Relaxed structures from a DFT study of these cases:
- N on O's site with added H near the interface of amorphous Al2O3 on β-Ga2O3(-201)
- N on O's site near the interface of amorphous Al2O3 on β-Ga2O3(-201)

They can include metastable forms and reference structures, such as a clean host or a free molecule. Learned potentials proposed many of the starting structures, and made any amorphous part.

A periodic cell (Al48Ga60HNO161, charge +2), relaxed in r2SCAN:
271
Lattice="10.5862 0 0 0.3246 10.5813 0 0 0 25.3893" pbc="T T T"
Al 0.508 9.904 0.023
Ga 6.007 8.653 0.109
Ga 3.721 6.641 0.235
Ga 9.92 2.238 0.332
Ga 7.868 0.122 0.428
Ga 1.747 4.226 0.38
O 3.425 4.84 0.806
O 5.487 6.928 0.785
O 1.034 2.661 1.025
O 0.459 5.496 1.044
O 7.643 9.047 1.011
O 8.431 6.107 1.146
O 4.798 9.944 1.089
O 9.631 0.456 1.157
O 3.9 1.893 1.249
O 6.215 4.016 1.187
O 6.698 1.419 1.27
O 8.773 3.364 1.335
O 2.637 7.684 1.27
O 10.517 8.481 1.3
O 1.879 10.419 1.3
Ga 6.467 5.869 2.041
Ga 4.357 3.755 2.097
Ga 2.099 1.601 2.216
Ga 1.062 7.177 2.234
Ga 8.719 8.011 2.184
Ga 3.232 9.27 2.168
Ga 5.077 0.788 2.444
Ga 7.279 2.889 2.518
Ga 9.379 4.943 2.471
Ga 10.865 10.108 2.619
O 4.945 5.309 3.145
O 2.77 3.21 3.16
O 9.906 6.714 3.246
O 7.143 7.354 3.157
O 3.326 0.379 3.296
O 5.512 2.521 3.338
O 7.678 4.636 3.353
O 2.08 6.035 3.422
O 4.306 8.186 3.408
O 1.507 8.834 3.4
O 9.279 9.446 3.448
O 0.646 1.079 3.471
O 10.525 3.913 3.527
O 6.478 10.247 3.501
O 8.351 1.759 3.594
Ga 3.787 6.503 3.961
Ga 6.002 8.531 4.017
Ga 1.656 4.363 4.054
Ga 7.811 0.098 4.157
Ga 10.03 2.259 4.157
Ga 3.166 0.56 5.149
Ga 9.727 6.924 5.115
Ga 5.349 2.687 5.194
Ga 7.535 4.81 5.204
Ga 1.36 8.995 5.238
O 4.867 0.996 5.708
O 7.05 3.12 5.735
O 9.243 5.246 5.707
O 0.813 7.329 5.742
O 3.04 9.476 5.752
O 4.192 3.886 5.927
O 1.458 4.526 5.917
O 6.379 6.009 5.926
O 3.636 6.651 5.862
O 8.584 8.098 5.945
O 5.843 8.751 5.896
O 7.665 0.298 5.993
O 2.029 1.758 5.95
O 9.848 2.424 5.994
O 10.77 10.206 5.982
Ga 4.818 5.432 6.927
Ga 1.866 6.28 6.937
Ga 4.066 8.399 6.936
Ga 0.479 1.18 6.986
Ga 8.074 2.072 6.999
Ga 2.641 3.299 6.958
Ga 10.259 4.191 6.972
Ga 7.021 7.534 6.951
Ga 9.204 9.635 6.98
Ga 6.223 10.528 6.961
O 9.281 0.821 8.005
O 6.509 1.497 7.999
O 0.881 2.953 7.986
O 8.694 3.622 7.998
O 3.063 5.073 7.965
O 0.314 5.715 7.997
O 5.24 7.178 7.964
O 2.485 7.829 7.959
O 7.431 9.285 7.992
O 4.687 9.94 7.982
O 1.506 0.123 8.231
O 3.675 2.243 8.198
O 5.851 4.382 8.196
O 8.043 6.478 8.21
O 10.206 8.605 8.271
Ga 3.21 0.558 8.765
Ga 5.355 2.709 8.757
Ga 7.537 4.812 8.79
Ga 9.737 6.9 8.781
Ga 1.345 9.017 8.769
Ga 9.14 1.006 9.841
Ga 0.732 3.127 9.836
Ga 2.899 5.24 9.816
Ga 5.096 7.345 9.82
Ga 7.266 9.437 9.834
O 0.236 1.453 10.425
O 2.422 3.566 10.408
O 4.581 5.685 10.418
O 6.781 7.771 10.428
O 8.904 9.959 10.533
O 5.765 0.071 10.57
O 3.062 0.734 10.63
O 7.976 2.218 10.578
O 5.212 2.868 10.626
O 10.135 4.331 10.578
O 1.751 6.427 10.642
O 3.927 8.544 10.581
O 1.169 9.191 10.636
O 7.393 4.974 10.655
O 9.584 7.084 10.652
Ga 1.284 0.377 11.63
Ga 6.39 1.618 11.566
Ga 8.625 3.749 11.628
Ga 10.745 5.857 11.638
Ga 2.381 7.978 11.618
Ga 4.564 10.068 11.623
Ga 3.463 2.499 11.65
Ga 5.602 4.64 11.671
Ga 7.807 6.7 11.696
Ga 10.018 8.824 11.69
O 1.923 1.902 12.646
O 6.861 3.354 12.601
O 4.689 1.291 12.723
O 4.052 4.061 12.677
O 6.237 6.137 12.696
O 8.46 8.231 12.678
O 2.819 9.712 12.659
O 10.647 10.383 12.669
N 7.432 0.551 12.813
O 1.165 4.759 12.793
O 9.01 5.468 12.762
O 0.615 7.616 12.761
O 5.596 8.997 12.83
O 9.633 2.697 12.868
O 3.382 6.965 12.902
Ga 2.824 5.284 13.297
Ga 9.155 1.017 13.395
Ga 0.753 3.088 13.395
Ga 5.084 7.348 13.439
Ga 7.288 9.408 13.418
H 6.872 3.282 13.568
Al 2.754 9.845 14.423
Al 4.666 1.387 14.526
Al 8.969 5.551 14.59
Al 0.49 7.726 14.558
O 4.4 10.323 14.962
O 2.615 5.201 15.12
O 10.62 6.078 15.098
O 2.103 8.333 15.12
O 1.244 0.339 15.157
O 6.241 1.958 15.198
O 0.683 3.003 15.234
O 9.024 1.085 15.255
O 3.442 2.452 15.293
O 8.446 3.985 15.277
O 7.928 6.848 15.259
O 5.221 7.541 15.274
O 7.198 9.597 15.27
O 9.951 8.855 15.382
O 5.472 4.747 15.524
Al 3.821 4.134 15.829
Al 1.828 1.803 16.009
Al 6.365 6.384 16.057
Al 5.48 9.18 16.117
Al 7.243 0.732 16.169
Al 9.607 2.82 16.225
Al 10.503 10.436 16.155
Al 6.787 3.631 16.251
Al 1.213 5.295 16.341
Al 8.467 8.319 16.382
Al 2.301 8.375 16.913
O 5.618 0.132 17.135
O 0.069 1.449 17.156
O 7.893 2.421 17.19
O 10.527 4.257 17.228
O 7.136 5.271 17.234
O 3.898 9.101 17.246
O 8.679 10.216 17.246
O 1.486 6.835 17.302
O 6.678 7.987 17.288
O 2.921 4.251 17.361
O 1.016 9.522 17.449
O 2.588 1.111 17.549
O 9.333 7.224 17.694
Al 4.039 0.153 17.935
O 5.552 3.382 17.879
Al 1.06 0.486 18.296
Al 8.337 5.877 18.328
Al 4.085 4.044 18.641
Al 0.367 7.408 18.685
Al 7.851 0.27 18.876
Al 7.072 3.224 18.921
Al 10.334 4.083 18.954
O 8.575 4.226 19.117
Al 6.635 8.127 19.095
O 6.756 1.55 19.427
O 4.304 5.525 19.577
O 10.748 5.743 19.56
O 2.134 7.842 19.63
O 4.334 0.371 19.697
O 7.517 6.672 19.687
O 4.944 8.253 19.693
O 7.632 9.407 19.736
O 0.567 2.808 19.826
O 9.242 0.575 19.884
O 3.599 2.898 19.944
O 10.345 8.546 19.942
O 1.217 0.12 19.954
Al 3.635 7.075 20.094
Al 5.197 1.92 20.291
O 6.059 3.695 20.525
Al 2.05 3.026 20.782
Al 4.434 9.599 20.788
Al 0.042 1.21 20.946
Al 1.296 9.038 20.879
Al 9.109 9.488 20.953
Al 5.193 5.211 21.19
Al 0.407 5.78 21.312
Al 8.068 6.421 21.374
O 1.774 4.63 21.607
O 9.326 5.176 21.836
O 4.153 6.731 21.776
O 2.956 9.355 21.779
O 1.648 1.792 21.936
O 10.662 10.178 21.938
O 5.459 1.489 22.008
O 6.485 6.155 22.045
O 0.961 7.295 21.999
O 8.711 7.948 21.951
O 5.599 9.259 22.056
O 9.545 2.152 22.201
O 8.19 10.503 22.29
O 4.412 4.231 22.532
Al 6.206 0.01 22.741
Al 5.536 7.566 22.812
Al 5.666 3.028 22.914
Al 8.959 3.68 22.896
Al 2.802 4.738 23.085
Al 9.303 0.597 23.23
O 7.248 3.652 23.476
Al 3.153 9.375 23.576
Al 1.806 1.699 23.676
Al 1.05 7.32 23.742
Al 8.68 8.209 23.714
O 6.959 7.9 23.979
O 3.116 0.501 24.093
O 2.193 3.394 24.091
O 2.3 6.085 24.159
O 9.935 6.976 24.237
O 4.323 8.116 24.164
O 0.29 0.999 24.331
O 1.576 8.909 24.265
O 9.823 4.085 24.4
O 9.458 9.676 24.39
O 5.338 2.388 24.507
O 6.239 10.459 24.486
O 8.303 1.619 24.649
Al 4.531 0.913 25.19
Al 6.916 2.85 25.244
Al 9.635 5.601 25.3

A periodic cell (Al48Ga60HNO161), relaxed in r2SCAN:
271
Lattice="10.5862 0 0 0.3246 10.5813 0 0 0 25.3893" pbc="T T T"
Al 0.497 9.913 0.025
Ga 5.998 8.664 0.119
Ga 3.712 6.641 0.233
Ga 9.909 2.243 0.335
Ga 7.856 0.13 0.415
Ga 1.727 4.225 0.416
O 3.413 4.84 0.817
O 5.48 6.928 0.787
O 7.636 9.06 1.022
O 1.017 2.66 1.056
O 0.44 5.501 1.061
O 8.419 6.117 1.148
O 4.792 9.946 1.093
O 9.62 0.459 1.162
O 3.907 1.903 1.227
O 6.221 4.015 1.16
O 6.682 1.428 1.25
O 2.632 7.686 1.274
O 10.513 8.485 1.3
O 1.874 10.422 1.302
O 8.81 3.379 1.369
Ga 6.475 5.871 2.033
Ga 4.361 3.753 2.091
Ga 2.098 1.598 2.219
Ga 1.06 7.184 2.244
Ga 8.714 8.017 2.182
Ga 3.232 9.272 2.164
Ga 5.079 0.789 2.422
Ga 7.283 2.893 2.486
Ga 9.389 4.946 2.478
Ga 10.86 10.111 2.621
O 4.95 5.308 3.135
O 2.774 3.208 3.156
O 9.905 6.72 3.246
O 7.14 7.358 3.153
O 3.326 0.386 3.288
O 5.514 2.525 3.325
O 7.674 4.641 3.346
O 2.088 6.027 3.415
O 4.306 8.184 3.401
O 1.503 8.834 3.399
O 9.274 9.449 3.444
O 0.644 1.079 3.473
O 10.535 3.919 3.54
O 6.476 10.25 3.49
O 8.348 1.76 3.579
Ga 3.793 6.5 3.961
Ga 6 8.535 4.014
Ga 10.025 2.262 4.15
Ga 1.668 4.358 4.064
Ga 7.808 0.101 4.154
Ga 3.169 0.556 5.148
Ga 9.728 6.924 5.121
Ga 5.354 2.683 5.189
Ga 7.537 4.806 5.201
Ga 1.357 8.991 5.242
O 4.875 0.989 5.691
O 7.058 3.113 5.719
O 9.249 5.241 5.693
O 0.827 7.313 5.718
O 3.046 9.464 5.729
O 2.035 1.756 5.946
O 4.195 3.88 5.92
O 1.47 4.521 5.92
O 6.38 6.002 5.926
O 3.642 6.64 5.857
O 8.578 8.101 5.927
O 5.839 8.742 5.885
O 7.664 0.296 5.982
O 9.855 2.426 5.984
O 10.766 10.209 5.96
Ga 4.825 5.42 6.939
Ga 1.869 6.275 6.941
Ga 4.067 8.393 6.932
Ga 0.478 1.175 6.985
Ga 8.078 2.071 7
Ga 2.654 3.288 6.971
Ga 10.264 4.187 6.97
Ga 7.022 7.535 6.953
Ga 9.203 9.635 6.983
Ga 6.225 10.525 6.963
O 2.488 7.825 7.945
O 9.289 0.822 7.985
O 6.511 1.494 7.979
O 0.89 2.948 7.982
O 8.695 3.63 7.973
O 3.069 5.066 7.968
O 0.315 5.71 7.985
O 5.24 7.168 7.962
O 7.424 9.276 7.976
O 4.677 9.936 7.956
O 1.519 0.108 8.203
O 3.697 2.229 8.197
O 5.858 4.357 8.193
O 8.053 6.467 8.187
O 10.242 8.568 8.198
Ga 3.214 0.548 8.774
Ga 5.374 2.686 8.801
Ga 7.54 4.808 8.79
Ga 9.739 6.899 8.78
Ga 1.346 9.013 8.772
Ga 9.134 0.986 9.843
Ga 0.74 3.112 9.842
Ga 2.907 5.228 9.829
Ga 5.096 7.34 9.829
Ga 7.269 9.44 9.842
O 0.242 1.434 10.393
O 2.435 3.549 10.402
O 4.593 5.669 10.412
O 6.787 7.76 10.405
O 8.964 9.885 10.391
O 5.739 0.07 10.523
O 7.973 2.224 10.524
O 3.043 0.719 10.623
O 10.145 4.324 10.566
O 7.402 4.981 10.642
O 1.757 6.417 10.641
O 9.591 7.073 10.637
O 3.921 8.536 10.576
O 1.175 9.181 10.625
O 5.231 2.843 10.655
Ga 1.261 0.37 11.641
Ga 6.453 1.545 11.614
Ga 8.62 3.727 11.6
Ga 10.739 5.857 11.637
Ga 2.374 7.979 11.623
Ga 4.568 10.078 11.624
Ga 3.471 2.481 11.669
Ga 5.609 4.62 11.682
Ga 7.805 6.708 11.698
Ga 9.983 8.851 11.681
O 1.897 1.904 12.627
O 6.877 3.392 12.587
O 4.614 1.287 12.727
O 4.045 4.065 12.684
O 9.02 5.477 12.748
O 6.234 6.136 12.689
O 0.612 7.621 12.748
O 8.441 8.236 12.661
O 2.811 9.704 12.659
O 10.622 10.396 12.652
O 9.619 2.687 12.846
O 1.158 4.755 12.797
O 5.586 8.992 12.819
O 3.381 6.958 12.906
N 7.327 0.625 12.962
Ga 2.817 5.28 13.307
Ga 9.045 1.008 13.358
Ga 0.726 3.074 13.379
Ga 5.09 7.352 13.436
Ga 7.287 9.487 13.376
H 6.924 3.263 13.544
Al 2.774 9.849 14.421
Al 4.697 1.398 14.521
Al 0.488 7.747 14.539
Al 8.97 5.558 14.565
O 4.421 10.326 14.967
O 2.605 5.196 15.135
O 10.615 6.096 15.083
O 2.105 8.335 15.115
O 1.259 0.333 15.157
O 0.69 3 15.222
O 8.463 3.977 15.234
O 9.047 1.105 15.268
O 6.204 2.021 15.309
O 3.44 2.451 15.296
O 7.925 6.832 15.256
O 5.214 7.524 15.277
O 7.207 9.534 15.291
O 9.955 8.861 15.38
O 5.461 4.742 15.552
Al 3.811 4.127 15.846
Al 1.834 1.796 16.008
Al 7.245 0.692 16.111
Al 6.365 6.378 16.069
Al 5.488 9.166 16.111
Al 10.505 10.449 16.147
Al 9.629 2.8 16.186
Al 6.821 3.625 16.161
Al 1.187 5.322 16.323
Al 8.451 8.324 16.35
Al 2.296 8.381 16.909
O 5.631 0.105 17.141
O 0.095 1.461 17.157
O 7.93 2.46 17.183
O 10.53 4.265 17.215
O 7.165 5.233 17.207
O 3.897 9.093 17.244
O 8.678 10.233 17.243
O 1.476 6.843 17.3
O 6.664 7.942 17.301
O 2.956 4.259 17.392
O 1.015 9.526 17.444
O 2.596 1.103 17.549
O 9.324 7.223 17.692
Al 4.049 0.148 17.93
O 5.571 3.4 18.051
Al 1.063 0.48 18.304
Al 8.325 5.876 18.321
Al 4.084 4.063 18.696
Al 0.356 7.414 18.686
Al 7.197 3.137 18.753
Al 7.873 0.27 18.889
Al 10.348 4.088 18.944
O 8.584 4.227 19.131
Al 6.637 8.127 19.099
O 6.8 1.579 19.461
O 0.177 5.738 19.558
O 2.156 7.839 19.633
O 4.357 0.389 19.683
O 4.323 5.525 19.653
O 7.51 6.663 19.69
O 4.953 8.275 19.702
O 7.64 9.403 19.733
O 0.569 2.813 19.826
O 9.261 0.563 19.872
O 1.253 0.116 19.957
O 3.587 2.914 19.983
O 10.366 8.523 19.954
Al 3.657 7.097 20.117
Al 5.223 1.948 20.296
Al 2.037 3.028 20.802
Al 4.447 9.636 20.795
Al 10.614 1.197 20.921
O 5.979 3.638 20.901
Al 1.309 9.043 20.858
Al 9.139 9.496 20.927
Al 5.139 5.233 21.306
Al 0.4 5.795 21.312
Al 8.054 6.427 21.379
O 1.744 4.626 21.641
O 9.32 5.188 21.839
O 4.148 6.783 21.807
O 2.966 9.368 21.785
O 1.636 1.792 21.947
O 8.708 7.953 21.947
O 10.669 10.181 21.942
O 5.409 1.421 22.004
O 0.971 7.289 22.018
O 6.478 6.186 22.073
O 5.604 9.256 22.064
O 9.548 2.159 22.21
O 8.194 10.497 22.299
Al 6.207 0.009 22.741
O 4.364 4.308 22.678
Al 5.693 3.067 22.764
Al 5.533 7.588 22.828
Al 8.961 3.687 22.895
Al 2.741 4.729 23.141
Al 9.304 0.604 23.218
O 7.26 3.67 23.485
Al 3.146 9.38 23.576
Al 1.789 1.694 23.678
Al 8.672 8.228 23.701
Al 1.035 7.33 23.752
O 6.958 7.918 23.995
O 3.102 0.504 24.101
O 2.133 3.385 24.13
O 2.265 6.092 24.2
O 9.92 6.99 24.246
O 4.317 8.13 24.184
O 0.281 0.999 24.345
O 1.57 8.917 24.273
O 5.334 2.395 24.414
O 9.82 4.097 24.407
O 9.453 9.685 24.396
O 6.241 10.463 24.494
O 8.3 1.633 24.655
Al 4.537 0.951 25.149
Al 6.874 2.865 25.171
Al 9.622 5.61 25.302

A periodic cell (Al48Ga60HNO161, charge +2), relaxed in r2SCAN:
271
Lattice="10.5862 0 0 0.3246 10.5813 0 0 0 25.3893" pbc="T T T"
Al 0.468 9.922 0.037
Ga 5.97 8.68 0.128
Ga 3.676 6.661 0.217
Ga 7.831 0.141 0.433
Ga 9.878 2.255 0.36
Ga 1.687 4.24 0.436
O 3.373 4.861 0.829
O 5.442 6.947 0.798
O 0.983 2.68 1.096
O 0.395 5.518 1.085
O 7.596 9.079 1.054
O 4.76 9.956 1.109
O 9.589 0.471 1.193
O 3.877 1.915 1.236
O 6.203 4.017 1.153
O 8.385 6.138 1.17
O 6.647 1.433 1.268
O 2.609 7.691 1.292
O 10.484 8.492 1.324
O 1.846 10.431 1.323
O 8.822 3.384 1.432
Ga 6.456 5.887 2.02
Ga 4.336 3.765 2.082
Ga 2.075 1.607 2.233
Ga 1.036 7.185 2.242
Ga 8.687 8.026 2.194
Ga 3.211 9.279 2.162
Ga 5.065 0.797 2.412
Ga 7.266 2.903 2.473
Ga 9.382 4.95 2.479
Ga 10.838 10.117 2.637
O 4.939 5.31 3.138
O 2.765 3.212 3.181
O 7.119 7.362 3.174
O 3.314 0.396 3.304
O 5.499 2.533 3.331
O 9.887 6.719 3.272
O 7.659 4.646 3.357
O 2.061 6.044 3.447
O 4.277 8.203 3.434
O 1.485 8.837 3.414
O 0.624 1.083 3.505
O 9.254 9.452 3.476
O 6.439 10.272 3.532
O 8.307 1.783 3.624
O 10.509 3.947 3.601
Ga 3.779 6.504 3.943
Ga 5.981 8.544 4.01
Ga 9.999 2.275 4.144
Ga 1.656 4.364 4.069
Ga 7.784 0.112 4.153
Ga 3.186 0.546 5.149
Ga 9.742 6.894 5.131
Ga 5.356 2.678 5.175
Ga 7.539 4.797 5.192
Ga 1.377 8.97 5.242
O 4.875 1.002 5.754
O 7.041 3.122 5.773
O 9.232 5.232 5.768
O 0.821 7.312 5.778
O 3.048 9.47 5.779
O 4.208 3.865 5.949
O 1.471 4.513 5.946
O 6.397 5.99 5.95
O 3.65 6.634 5.866
O 5.853 8.74 5.907
O 7.668 0.292 6.009
O 2.05 1.739 5.971
O 9.841 2.413 6.01
O 8.599 8.073 5.961
O 10.782 10.182 5.982
Ga 4.83 5.419 6.921
Ga 7.035 7.519 6.946
Ga 4.092 8.376 6.933
Ga 0.496 1.153 6.958
Ga 8.087 2.054 6.98
Ga 2.654 3.286 6.961
Ga 10.264 4.165 6.995
Ga 1.886 6.252 6.952
Ga 9.225 9.602 6.963
Ga 6.245 10.513 6.975
O 9.308 0.785 7.999
O 0.883 2.925 7.998
O 3.09 5.051 7.99
O 0.331 5.677 8.032
O 5.268 7.153 7.976
O 2.524 7.793 7.971
O 7.454 9.27 7.999
O 4.716 9.916 7.998
O 6.555 1.496 8.065
O 8.687 3.57 8.08
O 1.506 0.092 8.23
O 3.675 2.23 8.223
O 5.856 4.38 8.225
O 8.065 6.48 8.236
O 10.236 8.582 8.275
Ga 3.214 0.526 8.735
Ga 5.346 2.704 8.748
Ga 7.543 4.831 8.792
Ga 9.769 6.883 8.793
Ga 1.381 8.972 8.764
H 7.718 2.417 9.748
Ga 9.335 0.78 9.819
Ga 0.755 3.096 9.84
Ga 2.975 5.193 9.848
Ga 5.153 7.262 9.831
Ga 7.323 9.384 9.84
O 0.326 1.395 10.432
O 2.459 3.515 10.403
O 6.839 7.712 10.428
O 4.66 5.61 10.464
O 8.969 9.855 10.54
O 3.116 0.655 10.599
O 8.069 2.065 10.582
O 5.335 2.804 10.65
O 3.984 8.455 10.601
O 1.221 9.131 10.637
O 5.881 0.013 10.656
O 10.188 4.265 10.666
O 7.458 4.885 10.688
O 1.811 6.383 10.651
O 9.642 7.027 10.675
Ga 1.352 0.289 11.631
Ga 3.495 2.445 11.614
Ga 4.617 9.983 11.582
Ga 6.368 1.558 11.701
Ga 0.264 5.809 11.663
Ga 7.864 6.689 11.706
Ga 2.44 7.901 11.653
Ga 10.081 8.745 11.699
Ga 8.666 3.794 11.796
Ga 5.704 4.559 11.762
O 1.991 1.815 12.617
O 4.115 3.965 12.648
O 10.65 10.334 12.641
O 4.641 1.185 12.661
O 6.321 6.107 12.719
O 8.505 8.22 12.694
O 2.844 9.623 12.654
O 9.722 2.586 12.8
O 6.996 3.338 12.827
O 1.288 4.728 12.849
O 9.121 5.479 12.778
O 0.668 7.588 12.805
O 5.662 8.925 12.819
O 3.434 6.879 12.95
N 7.271 0.668 13.212
Ga 0.844 3.026 13.312
Ga 9.207 0.94 13.423
Ga 2.969 5.172 13.446
Ga 5.129 7.297 13.46
Ga 7.326 9.343 13.469
Al 4.647 1.092 14.425
O 6.576 1.299 14.432
Al 2.773 9.716 14.428
Al 9.215 5.541 14.587
Al 0.559 7.712 14.629
Al 7.087 3.274 14.758
O 4.451 10.066 14.879
O 1.355 0.291 15.141
O 0.934 2.943 15.147
O 8.78 3.894 15.051
O 0.239 6.036 15.112
O 9.198 1.111 15.245
O 5.738 4.434 15.184
O 2.153 8.262 15.199
O 3.697 2.275 15.34
O 2.955 5.075 15.254
O 8.016 6.645 15.298
O 5.341 7.342 15.311
O 7.306 9.407 15.322
O 9.964 8.807 15.463
Al 6.421 6.008 15.851
Al 1.999 1.722 15.966
Al 9.947 2.822 16.064
Al 4.109 3.907 16.094
Al 7.225 0.62 16.164
Al 5.542 9.006 16.189
Al 10.474 10.428 16.258
Al 1.434 5.226 16.443
Al 8.432 8.168 16.379
O 7.268 2.454 16.455
O 5.564 0.194 16.894
Al 2.317 8.374 17.023
O 0.119 1.487 17.149
O 10.587 4.208 17.132
O 3.953 9.077 17.265
O 8.707 10.466 17.32
O 2.658 4.186 17.398
O 6.87 5.289 17.378
O 1.497 6.827 17.357
O 6.76 8.132 17.373
O 2.637 1.096 17.545
O 1.048 9.574 17.459
O 5.041 3.543 17.679
O 9.296 7.151 17.685
Al 4.1 0.165 17.9
Al 6.862 3.416 17.944
Al 1.098 0.539 18.314
Al 8.207 5.881 18.345
Al 3.767 4.125 18.738
Al 0.308 7.374 18.719
O 8.486 4.126 18.759
Al 10.253 4.054 18.858
Al 7.798 0.48 18.954
O 6.673 1.899 19.044
Al 6.639 8.211 19.153
O 10.666 5.7 19.545
O 4.432 0.427 19.633
O 2.104 7.904 19.603
O 4.146 5.558 19.672
O 7.508 6.731 19.724
O 4.93 8.313 19.721
O 0.492 2.839 19.828
O 7.55 9.575 19.763
O 10.3 8.565 19.919
O 1.183 0.173 19.963
O 9.154 0.665 19.97
O 3.491 2.909 19.987
Al 3.597 7.172 20.144
Al 5.259 2.068 20.24
Al 1.952 3.039 20.827
Al 1.246 9.094 20.841
Al 4.442 9.707 20.792
O 5.836 3.706 20.927
Al 9.083 9.553 20.931
Al 10.551 1.247 20.954
Al 5.031 5.279 21.333
Al 0.32 5.774 21.306
Al 7.992 6.457 21.419
O 1.668 4.628 21.661
O 9.237 5.189 21.828
O 4.085 6.838 21.819
O 2.934 9.407 21.751
O 5.45 1.452 21.931
O 8.658 7.991 21.945
O 10.629 10.195 21.947
O 1.571 1.803 21.966
O 0.909 7.283 21.985
O 6.404 6.221 22.076
O 5.558 9.299 22.087
O 9.511 2.182 22.259
O 8.163 10.508 22.347
Al 5.618 3.106 22.744
O 4.288 4.361 22.73
Al 6.173 0.047 22.757
Al 5.484 7.625 22.839
Al 8.896 3.705 22.916
Al 9.27 0.625 23.247
Al 2.657 4.741 23.166
O 7.191 3.682 23.481
Al 3.102 9.394 23.553
Al 1.739 1.706 23.696
Al 0.981 7.35 23.722
Al 8.627 8.273 23.698
O 6.918 7.943 24.004
O 3.055 0.514 24.099
O 2.064 3.395 24.155
O 2.196 6.112 24.213
O 9.871 7.023 24.242
O 4.267 8.147 24.194
O 1.526 8.932 24.26
O 0.24 1.011 24.376
O 5.268 2.393 24.389
O 9.752 4.131 24.426
O 9.416 9.709 24.427
O 6.197 10.483 24.508
O 8.26 1.663 24.688
Al 4.483 0.957 25.146
Al 6.807 2.868 25.141
Al 9.58 5.649 25.307
